Computed values

Calculations on orthorhombic MoB (ε_[010] = +1.6%, uniaxial) with LDA (remark: doubtful: the k-mesh, or the interpolation on it, may be too coarse) yield a density of states within about 0.2 eV of the Fermi level of 0.470 states/eV per atom and a mean Fermi velocity of 5.697 10⁵ m/s.

Calculations on Mn₃Sn₂Se₂ (R3̄m) with SevenNet-l3i5 (machine-learned potential) (remark: without LO-TO splitting) yield a highest zone-center phonon of 420 cm⁻¹.

Calculations on CuSn₂Sb₃ (Cm) with MACE-MPA-0 (machine-learned potential) yield a shear modulus (Hill average) of 11.15 GPa, a Young's modulus (Hill average) of 30.78 GPa, a Poisson's ratio (Hill average) of 0.380, a longitudinal speed of sound in a polycrystal of 3.167 km/s, a transverse speed of sound in a polycrystal of 1.392 km/s and an elastic Debye temperature of 147.3 K.

With PET-OMAD-S+D3(BJ) (machine-learned potential), we obtain for 2H-YCuO₂ (P6₃/mmc) a volume of 14.7 Å³ per atom.

Calculations on PbSiGe₂ (Pmm2) (+1.5% isotropic strain within the (001) plane) with PET-OMat-S (machine-learned potential) yield an energy relative to the unstrained cell of 2.888 meV/atom and a mean in-plane stress, positive in tension of 1.102 GPa.

Calculations on MoRu4Ge3 (I4/mmm) with LDA (remark: doubtful) yield a spin polarisation near the Fermi level of 23.49 %.

With SevenNet-0 (machine-learned potential), we obtain for Zn₂SnSiAs₄ (Ama2) a formation energy of -0.16 eV per atom.

With WC, we obtain for MgSnSTe (Amm2) (remark: doubtful: it includes the strain energy of another functional's geometry) a formation energy of -0.63 eV per atom.

Calculations on Mg2SnSiAs4 (I-4) (-1% biaxial strain in the (100) plane) with PET-MAD-S 1.6 (machine-learned potential) yield a volume of 25.3 Å³ per atom.

Calculations on Sc5Ga3N8 (P2/m) with mBEEF (remark: doubtful: it includes the strain energy of another functional's geometry) yield a formation energy of -1.30 eV per atom.

Calculations on NbVO₅ (P4/nmm) (ε_[001] = +2%, uniaxial) with r2SCAN yield a volume of 13.6 Å³ per atom.

Calculations on PdCoNi₂Ge₂ (P6̄m2) with PET-OMat-S (machine-learned potential) yield a volume of 12.8 Å³ per atom.

With N12-SX, we obtain for CN₂OTe₂ (P2₁2₁2₁) a theoretical band gap of 0.91 eV.

Calculations on LaCuSTe (R3̄m) with HSE06 yield a theoretical band gap of 1.65 eV.

Calculations on PbHg₂Zn₃Se₆ (Pmm2) with PBEsol yield a formation energy of -0.41 eV per atom.

Calculations on LaTlSeTe (R3m) with PET-OMat-S (machine-learned potential) yield a lowest optical phonon at the zone centre (negative if imaginary) of 39.21 cm⁻¹.